First-principles data

When YbNiSb (F-43m) (+2.4% biaxial strain in the (001) plane, other dimensions held) is calculated with SevenNet-l3i5 (machine-learned potential), the elastic strain energy is 12.88 meV/atom and the avg. in-plane stress (+ = tension) is 3.743 GPa.
We ran GGA-PBE on CaCdF4 (R-3m) (+2.25% biaxial strain in the (10-10) plane) and found that its elastic strain energy is 4.243 meV/atom and its avg. in-plane stress (+ = tension) is 2.429 GPa.